According to ωB97M-V/SMD//B3LYP-D4, the second intermediate in the aqueous oxidation of the Ge-Ge bond of GeH(GeH3)(OH)-GeH3 (a cluster model of germanium) by peracetic acid (3 further explicit waters, etchant at 1 mol/L, multistep oxidation; at this point: adduct) has a bond order (Wiberg) of the Ge–Ge linkage to the departing fragment of 0.97, a net atomic charge of the germanium centre from intrinsic atomic orbitals of 0.52 e and an IAO partial charge of the leaving germanium atom of 0.29 e.
According to ωB97M-V/SMD//B3LYP-D4, the first intermediate in the aqueous cleavage of the Ge-Ge bond of Ge(GeH3)(OH)2-GeH3 (a cluster model of germanium) by F⁻ with NH4⁺ (3 further explicit waters, etchant at 1 mol/L, its parts already together, associative path; at this point: adduct) has a bond order (Wiberg) of the Ge–Ge linkage to the departing fragment of 0.93, a net atomic charge of the germanium centre from intrinsic atomic orbitals of 0.95 e, an IAO partial charge of the leaving germanium atom of 0.24 e and a bond order (Wiberg) of the new Ge–F linkage of 0.25.
According to ωB97M-V/SMD//B3LYP-D4, the intermediate in the aqueous oxidation of the Ge-Ge bond of GeH(GeH3)(OH)-GeH3 (a cluster model of germanium) by H2O2 (3 further explicit waters, etchant at 1 mol/L, multistep oxidation; at this point: adduct) has a bond order (Wiberg) of the Ge–Ge linkage to the departing fragment of 0.96, a net atomic charge of the germanium centre from intrinsic atomic orbitals of 0.56 e and an IAO partial charge of the leaving germanium atom of 0.25 e.
According to ωB97M-V/SMD//B3LYP-D4, the second transition state in the aqueous cleavage of the Ge-Ge bond of Ge(GeH3)2(OH)-GeH3 (a cluster model of germanium) by OH⁻ (3 further explicit waters, etchant at 1 mol/L, associative path; at this point: Ge-Ge breaks) has a bond order (Wiberg) of the Ge–Ge linkage to the departing fragment of 0.10, a net atomic charge of the germanium centre from intrinsic atomic orbitals of 0.88 e and an IAO partial charge of the leaving germanium atom of -0.39 e.